Simulation summary

Q: What does r2SCAN+rVV10 give for Si in place of Al at the 180° domain wall on (21-30) in wurtzite AlN (an IDB* with a kink every 2½ cells, whose step moves those kinks, at +2% biaxial strain across the polar axis, charge +1, one defect per 82 Å² of wall) (remark: not checked against measurements; uncorrected for its images' field, which can attract the wall)?
A: The binding energy to the wall (positive if they attract) is 0.082 eV and the size of its energy difference between the two domains is 0.000 eV.

Task: estimate the r2SCAN result for the In-Rh pair (In on Cu's site and Rh on Cu's site) in Cu (space group Fm-3m) (108-site supercell, 3.55 Å apart, on lattice sites 3.57 Å apart, sharing 4 host neighbours).
Answer: change in the relaxation volume on pairing 0.2 Å³, largest displacement of a host atom 0.10 Å, Bader charge of In 0.45 e, shortest In-Cu distance 2.61 Å, displacement of In off the lattice site 0.02 Å and Bader charge of Rh -0.43 e

Task: estimate the RPBE result for a single Ta adatom at a close-packed step of W(110).
Answer: energy at the step's foot relative to the terrace -0.664 eV

Q: What does harmonic transition-state theory on r2SCAN+rVV10//rev-vdW-DF2 give for CH<sub>3</sub>NHC(a) → CH<sub>3</sub>NC(a) + H(a) on the Mo(110) facet (remark: the same calculation in rev-vdW-DF2 missed its lab check on barriers)?
A: The log10 of the forward rate constant in s⁻¹ (200 °C) is 4.0, the log10 of the forward rate constant in s⁻¹ (300 °C) is 5.6, the log10 of the forward rate constant in s⁻¹ (400 °C) is 6.8 and the log10 of the backward rate constant in s⁻¹ (300 °C, per site at unit coverages) is -2.8.

Q: What does r2SCAN molecular dynamics give for a recoiling Si atom in Si (space group Fd-3m) (bonded to 4 Si, 144-atom cell at 0 K, kicked about 3° off [100], 52° from pointing at a bonded neighbour, on a line that passes 1.9 Å from the Si atom 1.4 Å ahead, one trajectory after a recoil of 15.7 eV)?
A: The kinetic energy of the struck atom (at 3.26 fs) is 14.94 eV, the kinetic energy of the struck atom (at 5.51 fs) is 13.73 eV, the kinetic energy of the struck atom (at 7.86 fs) is 12.21 eV, the kinetic energy of the struck atom (at 11.67 fs) is 9.99 eV, the kinetic energy of the struck atom (at 17.34 fs) is 8.17 eV and the kinetic energy of the struck atom (at 24.99 fs) is 7.60 eV.

Task: estimate the r2SCAN+rVV10 result for AlMe3 adsorbed on bare β-Ga2O3(010) (coverage 0.73 per nm², reacted: split into AlC2H6 (on Ga and O) and CH3 (on Ga), 1 Al-C bond opened) (remark: not checked against measurements; counts from the monomer, though the vapour can be largely dimers; the surface is metastable, as it has a lower form; other products may be lower).
Answer: reactive adsorption energy from the gas (negative if exothermic) -4.84 eV

Task: estimate the optB88-vdW//rev-vdW-DF2 result for the surface reaction SiH<sub>2</sub>N(C(CH<sub>3</sub>)(NCH(CH<sub>3</sub>)<sub>2</sub>))(CH(CH<sub>3</sub>)<sub>2</sub>)(ads) → iPr-amd(ads) + SiH<sub>2</sub>(ads) on the Co/Si termination of CoSi<sub>2</sub>(110) (iPr-amd: N,N'-diisopropylacetamidinate) (remark: not checked against measurements).
Answer: reaction energy (each species adsorbed separately) -0.12 eV

Task: estimate the r2SCAN result for a Ga atom (bonded to 5 O at 1.86 to 2.23 Å) in amorphous InGaZnO4 of low density (5.53 g/cm³) (defect-free, quenched sample 2) (remark: such values missed their lab check; a learned potential made the glass; the sign means little, as η is near 1).
Answer: quadrupole coupling C_Q of ⁷¹Ga -14.5 MHz and field-gradient asymmetry η 0.99

Q: What does r2SCAN+rVV10 give for charge-compensated Ba-doped tetragonal Hf<sub>0.5</sub>Zr<sub>0.5</sub>O<sub>2</sub> (P42/nmc) with Ba on 6.25% of cation sites and vacancies on 3.12% of O sites (in-plane lattice fixed to the polar phase's (111) plane at -2% biaxial strain, most stable orientation of this phase, one Hf<sub>15</sub>Zr<sub>15</sub>Ba<sub>2</sub>O<sub>62</sub> special quasirandom structure) (remark: the tetragonal cell is distorted, and is tetragonal only on average)?
A: The mean Bader charge of Ba is 1.55 e, the mean Bader charge of Hf is 2.72 e, the mean Bader charge of Zr is 2.68 e and the mean Bader charge of O is -1.36 e.

Q: What does HSE06+rVV10 on r2SCAN+rVV10 geometries give for one Cr atom on free-standing monolayer 1H-WS2 with one S vacancy in the upper face (where it lands from above, in a periodic sheet of 80 atoms)?
A: The highest filled level relative to the vacuum (on the atom's side) is -5.31 eV and the lowest empty level relative to the vacuum (on the atom's side) is -4.27 eV.

Task: estimate the r2SCAN+rVV10 result for a surface Ta atom (bonded to H and 5 N; 0.6 Å below the adsorbate-free surface's top heavy atom; one of 4 alike) beside reacted SiH4 (split into SiH2 (on N and Ta) and 2 × H (on Ta)) on bare cubic TaN(100), distorted (coverage 0.65 per nm²) (remark: the thin slab distorts; the surface is metastable, as it has a lower form; other products may be lower).
Answer: bond length Ta-H 1.88 Å, shortest bond length Ta-N 2.16 Å and longest bond length Ta-N 2.31 Å

Q: What does rev-vdW-DF2//r2SCAN+rVV10 give for the etch step *TiF3 + *F → TiF4(g) (the Ti is an adatom, and takes F from the terrace) on Ti(0001) with a terrace F density of 3.4 per nm² (surface unit cell of 1.19 nm²) (remark: not checked against measurements; a higher saddle may lie on the way; its electronic state is in doubt; r2SCAN+rVV10's magnetism here may be an artefact)?
A: The activation barrier is 0.51 eV, the reverse barrier (from the adsorbed products) is 0.21 eV and the overall barrier (largest rise from any state to a later one, desorption included) is 4.24 eV.

Task: estimate the rev-vdW-DF2//PBE0-D3(BJ) result for the gas-phase reaction Ta(CH3)3Cl2 → Ta(CH2)(CH3)Cl2 + CH4 (remark: not checked against measurements).
Answer: reaction enthalpy at 298 K 52.2 kJ/mol

Q: What does HSE06 give for an O atom (bonded to 3 In at 2.05 to 2.16 Å; 2.5 Å from the defect's centre; 2.7 Å into the amorphous In2O3 from the interface) at an O vacancy with added NH (charge +2; 1.3 Å into the amorphous In2O3 from the interface) in a stack of amorphous HfO2 on amorphous In2O3 (remark: one small model of the interface; includes a wider rearrangement of the stack)?
A: The intrinsic-atomic-orbital (IAO) charge of O (ground state) is -0.83 e.

Q: What does RPBE//rev-vdW-DF2 give for SiH<sub>3</sub>_ads → SiH<sub>2</sub>_ads + H_ads on silicon-terminated tetragonal WSi<sub>2</sub>(112) (remark: no saddle, as the path falls straight to the products)?
A: The energy of the proposed path's top above the adsorbed reactant is 0.48 eV.

Task: estimate the optB88-vdW//rev-vdW-DF2 result for CH<sub>3</sub>CCHCCH/NiSi<sub>2</sub>(111) (Si-terminated) (remark: the same calculation in rev-vdW-DF2 missed its lab check).
Answer: formation energy (against CH4(g) and H2(g)) 5.38 eV

Task: estimate the r2SCAN+rVV10 result for a neutral C atom on Ge's site in 2×2 adatom structure of clean Ge(111) (surface cell area 1.66 nm²).
Answer: mean length of the C atom's bonds to the host (in an adatom's place) 2.11 Å, mean length of the C atom's bonds to the host (in the top atomic layer (a site that bears an adatom)) 2.11 Å, mean length of the C atom's bonds to the host (in the top atomic layer (a threefold site)) 1.93 Å, mean length of the C atom's bonds to the host (in the second atomic layer) 2.15 Å, mean length of the C atom's bonds to the host (in the third atomic layer) 2.06 Å and mean length of the C atom's bonds to the host (in the sixth atomic layer) 2.09 Å

Task: estimate the PBEsol ΔSCF on r2SCAN+rVV10 geometries result for a surface Al atom (bonded to 6 Ru and 2 Al, and to O of the adsorbate; level with the adsorbate-free surface's top heavy atom) beside reacted MoO2Cl2 (split into Cl2MoO (on Al and Ru) and O (on Al and Ru)) on pristine RuAl(110) (θ = 1.00 nm⁻²) (remark: its lab check passed, but had no case like this; other products may be lower).
Answer: core-level Al 2p3/2 binding-energy shift (relative to the substrate's own line) 0.43 eV

Task: estimate the HSE06 ΔSCF on r2SCAN+rVV10 geometries result for a C atom (in C7H9O2Si; bonded to H and 2 C; one of 5 alike) of the adsorbed product of the step O-SiPh(OMe)2* + H2O → O-SiPh(OH)(OMe)* + MeOH (earlier: SiPh(OMe)3 binds at O-H and loses OMe as MeOH) on α-cristobalite SiO2(101) with 4.9 single silanols per nm² (coverage 0.61 per nm²) (remark: its lab check passed, but had no case like this; the product may have lower forms).
Answer: core-level C 1s binding energy (from the vacuum level of the adsorbate-free surface, calibrated to one measured line) 290.28 eV

Task: estimate the r2SCAN+rVV10 result for the polar Pca2₁ phase of HfO<sub>2</sub> with 12.5 cat.% La and 12.5 cat.% Nb (zero stress, single Hf<sub>24</sub>La<sub>4</sub>Nb<sub>4</sub>O<sub>64</sub> SQS, homogeneous polarization switching via the tetragonal phase) (remark: not checked against measurements).
Answer: switching barrier 27.7 meV per formula unit, energy of the reversed state relative to the start, with the dopants left in place -10.2 meV per formula unit and spontaneous polarization (half the charge switched along c) 50.4 μC/cm²

Task: estimate the a collision-limit estimate on r2SCAN-D4//PBE0-D3(BJ) with Lindemann falloff result for the gas-phase reaction MoO2Br2 → MoOBr2 + O (remark: not checked against measurements).
Answer: log10 of an upper bound on the rate constant in s⁻¹ (300 °C, in 100 Pa of N2) -38.9

Task: estimate the LAK on r2SCAN geometries result for germanium (space group Fd-3m) with a substitutional gallium concentration of 1.4×10²¹ atoms/cm³ (3.12 at.%) (periodically doped with neutral impurities, r2SCAN cell parameters from before doping, excluding SOC, CB edge read at the L point) (remark: not checked against measurements).
Answer: shift of the valence band edge on doping (aligned at the host's cores) 0.164 eV, spectral weight kept by the valence band edge 97 %, share of the valence band edge on Ga 4.3 %, shift of the conduction band edge on doping (aligned at the host's cores) 0.120 eV, spectral weight kept by the conduction band edge 97 % and share of the conduction band edge on Ga 2.0 %

Task: estimate the PBEsol result for the (30-34)[1-210] symmetric tilt grain boundary in hcp Ru (remark: not checked against measurements).
Answer: work of separation 5.14 J/m²

Task: estimate the rev-vdW-DF2 result for the reaction RhCp(CO)2* → Rh(cyclo[CCHCHCHCH])(CO)2* + H* on Rh(111) precovered with 5.7 NH per nm² (1.57 nm² surface supercell).
Answer: C-H distance in the transition state (breaking bond) 1.67 Å, magnitude of the transition state's imaginary frequency (rigid slab) 774 cm-1, net Bader charge on the adsorbate in the transition state -0.60 e and zero-point correction to the forward barrier -0.21 eV